DFT results

hexagonal Li8CoO6 [P6_3cm] by MACE-MPA-0 (machine-learned potential) -> volume 9.7 Å³ per atom